First-principles data

When Mg on Zr's site next to Ti on Zr's site in monoclinic ZrO2 (P21/c) (charge -1, spin 1/2, about C1 symmetry, nucleus: Zr with 7 O at 2.03 to 2.26 Å, 2.21 Å from the atom with the most spin) is calculated with DD-PBE0 on HSE06 geometries (remark: this charge is never the stable one; the isotropic part is numerically unsure by about 3 MHz; the isotropic part lacks core polarization), the isotropic component of the ⁹¹Zr hyperfine tensor is 10.5 MHz.